Simulation summary

a learned potential, on slabs that it relaxed and DFT didn't predicts that GeSi4P5 (P42/m) has a Wulff-averaged surface energy from slabs optimized by a machine learning interatomic potential without DFT relaxation of 0.48 J/m2, a relative area of the predominant {hkl} family on the equilibrium crystal shape (ECS), from MLIP-optimized slabs without DFT reoptimization of 78 %, a Wulff shape flatness (MLIP-relaxed slabs, no DFT relaxation) of 1, an elongation of the Wulff construction from slabs optimized with a machine learning interatomic potential but not with DFT of 2.42 and a Wulff particle sphericity Ψ (surface slabs relaxed by a machine-learning force field, not DFT) of 0.78.
HSE06 hybrid DFT predicts that CdZn3Sn4N8 (P-4) has a calculated band gap of 1.01 eV.
derived from HSE06, and from the study of self-trapping (r2SCAN, with the carrier's self-interaction removed), with any spin-orbit correction predicts that barium yttrium oxide (Pnma) has a calculated energy gap, corrected for any spin-orbit coupling, minus the depth of the self-trapped hole (STH) state measured from the VBM of 3.49 eV.
r2SCAN+U predicts that Fe2Si2O7 (C2/m) has a bulk modulus of 186 GPa.
r2SCAN meta-GGA predicts that Hf2Rh5Ga (Pbam) has a heat of formation of -0.95 eV per atom.
r2SCAN meta-GGA gives the (001) surface of Sr12PbBi5PtSc5O36 (P1) (remark: may be polar) an E_surf of 1.16 J/m2.
r2SCAN meta-GGA gives CaYNi4 (F-43m) a maximum on-site magnetic moment of 0.11 Bohr magnetons, a μ_0M_s of 0.04 T and an abs(P(EF)) of 28 %.
r2SCAN+rVV10 gives LaInS2 (P63/mmc) a mean atomic volume of 28.5 Å^3/atom.
r2SCAN meta-GGA gives YPd5Tl2 (I4/mmm) a rigidity modulus of 37 GPa and an E-modulus of 99 GPa.
r2SCAN meta-GGA predicts that the HfZrN2(10-14) surface (R-3m) has an E_vac − EF of 2.10 eV.
r2SCAN meta-GGA predicts that the Na3IrHg2Sn3(10-10) surface (P-62m) has an E_surf of 0.49 J/m2.
r2SCAN meta-GGA predicts that the Ba2Ca3Si2N6(011) surface (P-1) (remark: perhaps lowered by a distortion) has an E_surf of 0.72 J/m2.
HSE06 hybrid DFT predicts that Mg3Si4O10(O2) (Cc) has a calculated band gap of 5.52 eV.
r2SCAN+U gives AlTiO3 (C2) (remark: the magnetic order is undecided) a maximum on-site magnetic moment of 0.70 Bohr magnetons, a μ_0M_s of 0.22 T and an energy of the lowest non-ferromagnetic order relative to the ferromagnetic state of 0.0 meV per magnetic atom.
HSE06 hybrid DFT predicts that YAcGaN3 (C2/c) has a calculated smallest valence-to-conduction band separation at the same k-point of 3.01 eV and a calculated electronic band gap Eg with SOC included of 2.83 eV.
r2SCAN+rVV10 gives Al4Sb3As (Pmn2_1) a calculated band gap of 1.42 eV.
r2SCAN meta-GGA predicts that the TiIrGe(210) surface (Pnma) has an E_surf of 1.74 J/m2.
r2SCAN+U predicts that the (101) surface of BiFeO3 (Pcca) has an E_surf of 0.75 J/m2.
r2SCAN+rVV10 predicts that alacranite (As8S9) has a density of 3.45 g/cm^3, a formation energy with respect to competing phases of 5 meV per atom and a cohesion energy of 3.23 eV per atom. When As8S9 (P2/c) is measured, the density is 3.43 g/cm³ (alacranite, directly measured).
r2SCAN+rVV10 gives Zn2SnGeN4 (Pmn2_1) a heat of formation of -0.26 eV per atom.
r2SCAN+rVV10 gives Ti4Sb2Se3S8 (P3) a mean atomic volume of 24.2 Å^3/atom.
r2SCAN meta-GGA predicts that RhGaAl2 (P6_3/mmc) has a density of 6.17 g/cm^3, a formation energy with respect to competing phases of 71 meV per atom, a cohesion energy of 4.45 eV per atom and an electronic DOS g(EF) of 0.21 per eV per atom.
learned potential, on a structure that it relaxed and DFT didn't predicts that the MgRh2Pb2(11-20) surface (P-3m1) has an adsorption energy of CO predicted by a machine-learned interatomic potential on its own optimized structure, with no DFT optimization of -1.47 eV.
r2SCAN meta-GGA predicts that La2TiVO6 (P2_1/c) has a bulk modulus of 172 GPa.